First-principles data

Within r²SCAN, tetragonal Sc₂Pt₄AlSi₃ (P-4m2, no. 115) is found to have a volume-normalised absorption cross-section of a small spherical particle in water over 400–700 nm of 16 μm²/μm³ and a volume-normalised absorption cross-section of a small spherical particle in water over 700–1350 nm of 7.4 μm²/μm³.
hexagonal Mg₅Hg₃ (P6₃/mcm, no. 193) was studied in r²SCAN, where its volume-normalised absorption cross-section of a small spherical particle in water over 400–700 nm equals 9.2 μm²/μm³ and its volume-normalised absorption cross-section of a small spherical particle in water over 700–1350 nm equals 2.3 μm²/μm³.
Within r²SCAN, orthorhombic YRhAl (Pnma, no. 62) is found to have a volume-normalised absorption cross-section of a small spherical particle in water over 400–700 nm of 16 μm²/μm³ and a volume-normalised absorption cross-section of a small spherical particle in water over 700–1350 nm of 4.8 μm²/μm³.
Within r²SCAN+rVV10, monoclinic Ba₂GaBiP (P2₁/m, no. 11) is found to have a volume-normalised absorption cross-section of a small spherical particle in water over 400–700 nm of 13 μm²/μm³ and a volume-normalised absorption cross-section of a small spherical particle in water over 700–1350 nm of 7.6 μm²/μm³.
MgGaAlGe (Pm) was studied in r²SCAN, where its volume-normalised absorption cross-section of a small spherical particle in water over 400–700 nm equals 5.6 μm²/μm³ and its volume-normalised absorption cross-section of a small spherical particle in water over 700–1350 nm equals 2.1 μm²/μm³.
Within r²SCAN, tetragonal Nb₂PtAl (P4/mmm, no. 123) is found to have a volume-normalised absorption cross-section of a small spherical particle in water over 400–700 nm of 16 μm²/μm³ and a volume-normalised absorption cross-section of a small spherical particle in water over 700–1350 nm of 3.9 μm²/μm³.
Within r²SCAN, tetragonal Sr₂Ir₃AgSn₄ (P-4m2, no. 115) is found to have a volume-normalised absorption cross-section of a small spherical particle in water over 400–700 nm of 28 μm²/μm³ and a volume-normalised absorption cross-section of a small spherical particle in water over 700–1350 nm of 5.5 μm²/μm³.
tetragonal FeCo₃Ir₄ (I4/mmm, no. 139) was studied in r²SCAN, where its volume-normalised absorption cross-section of a small spherical particle in water over 400–700 nm equals 8.0 μm²/μm³ and its volume-normalised absorption cross-section of a small spherical particle in water over 700–1350 nm equals 2.3 μm²/μm³.
orthorhombic MgIn (Pmma, no. 51) was studied in r²SCAN, where its volume-normalised absorption cross-section of a small spherical particle in water over 400–700 nm equals 5.8 μm²/μm³ and its volume-normalised absorption cross-section of a small spherical particle in water over 700–1350 nm equals 1.3 μm²/μm³.
Within r²SCAN, HfNb3Mo2 (P4/mmm) is found to have a volume-normalised absorption cross-section of a small spherical particle in water over 400–700 nm of 11 μm²/μm³ and a volume-normalised absorption cross-section of a small spherical particle in water over 700–1350 nm of 3.9 μm²/μm³.
orthorhombic Ta₅Ga₂As (Fmmm, no. 69) was studied in r²SCAN, where its volume-normalised absorption cross-section of a small spherical particle in water over 400–700 nm equals 12 μm²/μm³ and its volume-normalised absorption cross-section of a small spherical particle in water over 700–1350 nm equals 4.5 μm²/μm³.
C15 CaPt₂ was studied in r²SCAN, where its volume-normalised absorption cross-section of a small spherical particle in water over 400–700 nm equals 19 μm²/μm³ and its volume-normalised absorption cross-section of a small spherical particle in water over 700–1350 nm equals 4.9 μm²/μm³.
orthorhombic CaAu₄Zn (Cmcm, no. 63) was studied in r²SCAN, where its volume-normalised absorption cross-section of a small spherical particle in water over 400–700 nm equals 26 μm²/μm³ and its volume-normalised absorption cross-section of a small spherical particle in water over 700–1350 nm equals 2.8 μm²/μm³.
Within r²SCAN, MgZn2-type KPb₂ is found to have a volume-normalised absorption cross-section of a small spherical particle in water over 400–700 nm of 26 μm²/μm³ and a volume-normalised absorption cross-section of a small spherical particle in water over 700–1350 nm of 4.2 μm²/μm³.
Within r²SCAN, rhombohedral Mg₂Cu₃Ge (R-3m, no. 166) is found to have a volume-normalised absorption cross-section of a small spherical particle in water over 400–700 nm of 15 μm²/μm³ and a volume-normalised absorption cross-section of a small spherical particle in water over 700–1350 nm of 3.0 μm²/μm³.
Within r²SCAN+rVV10, orthorhombic CuSbSe₃ (Cmc2₁, no. 36) is found to have a volume-normalised absorption cross-section of a small spherical particle in water over 400–700 nm of 15 μm²/μm³ and a volume-normalised absorption cross-section of a small spherical particle in water over 700–1350 nm of 9.9 μm²/μm³.
Within r²SCAN, Ni3AuN (Cmmm) is found to have a volume-normalised absorption cross-section of a small spherical particle in water over 400–700 nm of 18 μm²/μm³ and a volume-normalised absorption cross-section of a small spherical particle in water over 700–1350 nm of 6.2 μm²/μm³.
cubic Nb₆GaSb (Pm-3, no. 200) was studied in r²SCAN, where its volume-normalised absorption cross-section of a small spherical particle in water over 400–700 nm equals 11 μm²/μm³ and its volume-normalised absorption cross-section of a small spherical particle in water over 700–1350 nm equals 4.0 μm²/μm³.
orthorhombic Ta₁₁Nb (Cmmm, no. 65) was studied in r²SCAN, where its volume-normalised absorption cross-section of a small spherical particle in water over 400–700 nm equals 19 μm²/μm³ and its volume-normalised absorption cross-section of a small spherical particle in water over 700–1350 nm equals 3.5 μm²/μm³.
Within r²SCAN, hexagonal MgAg₆Zn (P-6m2, no. 187) is found to have a volume-normalised absorption cross-section of a small spherical particle in water over 400–700 nm of 21 μm²/μm³ and a volume-normalised absorption cross-section of a small spherical particle in water over 700–1350 nm of 1.0 μm²/μm³.
Within r²SCAN, monoclinic V₅C₂ (C2/c, no. 15) is found to have a volume-normalised absorption cross-section of a small spherical particle in water over 400–700 nm of 11 μm²/μm³ and a volume-normalised absorption cross-section of a small spherical particle in water over 700–1350 nm of 3.6 μm²/μm³.
Within r²SCAN, tetragonal CoNi₄Zn (P4/mmm, no. 123) is found to have a volume-normalised absorption cross-section of a small spherical particle in water over 400–700 nm of 15 μm²/μm³ and a volume-normalised absorption cross-section of a small spherical particle in water over 700–1350 nm of 3.4 μm²/μm³.
Within r²SCAN, tetragonal Y₃Co₄B₄C₃ (I4/mmm, no. 139) is found to have a volume-normalised absorption cross-section of a small spherical particle in water over 400–700 nm of 18 μm²/μm³ and a volume-normalised absorption cross-section of a small spherical particle in water over 700–1350 nm of 5.7 μm²/μm³.
Within r²SCAN, hexagonal TaCoRh (P6₃/mmc, no. 194) is found to have a volume-normalised absorption cross-section of a small spherical particle in water over 400–700 nm of 8.7 μm²/μm³ and a volume-normalised absorption cross-section of a small spherical particle in water over 700–1350 nm of 3.3 μm²/μm³.
trigonal CsKCd₂BiSb (P3m1, no. 156) was studied in r²SCAN+rVV10, where its volume-normalised absorption cross-section of a small spherical particle in water over 400–700 nm equals 9.8 μm²/μm³ and its volume-normalised absorption cross-section of a small spherical particle in water over 700–1350 nm equals 2.7 μm²/μm³.
Within r²SCAN, tetragonal SrPdAuAl₂ (P4/nmm, no. 129) is found to have a volume-normalised absorption cross-section of a small spherical particle in water over 400–700 nm of 26 μm²/μm³ and a volume-normalised absorption cross-section of a small spherical particle in water over 700–1350 nm of 5.1 μm²/μm³.
Within r²SCAN, tetragonal La₂AgGa₇ (P-4m2, no. 115) is found to have a volume-normalised absorption cross-section of a small spherical particle in water over 400–700 nm of 12 μm²/μm³ and a volume-normalised absorption cross-section of a small spherical particle in water over 700–1350 nm of 3.9 μm²/μm³.
monoclinic ZrTi₂Pd₄P₄ (Pm, no. 6) was studied in r²SCAN, where its volume-normalised absorption cross-section of a small spherical particle in water over 400–700 nm equals 13 μm²/μm³ and its volume-normalised absorption cross-section of a small spherical particle in water over 700–1350 nm equals 3.8 μm²/μm³.
Within r²SCAN, rhombohedral Y₈CP₃S₃ (R-3m, no. 166) is found to have a volume-normalised absorption cross-section of a small spherical particle in water over 400–700 nm of 13 μm²/μm³ and a volume-normalised absorption cross-section of a small spherical particle in water over 700–1350 nm of 20 μm²/μm³.
monoclinic TlPdSe (C2/m, no. 12) was studied in r²SCAN+rVV10, where its volume-normalised absorption cross-section of a small spherical particle in water over 400–700 nm equals 15 μm²/μm³ and its volume-normalised absorption cross-section of a small spherical particle in water over 700–1350 nm equals 3.6 μm²/μm³.
Within r²SCAN, monoclinic Ag₂Au₃Ga₂ (C2/m, no. 12) is found to have a volume-normalised absorption cross-section of a small spherical particle in water over 400–700 nm of 16 μm²/μm³ and a volume-normalised absorption cross-section of a small spherical particle in water over 700–1350 nm of 2.9 μm²/μm³.
Within r²SCAN, orthorhombic Mg₂RhIn₅ (Cmcm, no. 63) is found to have a volume-normalised absorption cross-section of a small spherical particle in water over 400–700 nm of 9.7 μm²/μm³ and a volume-normalised absorption cross-section of a small spherical particle in water over 700–1350 nm of 2.4 μm²/μm³.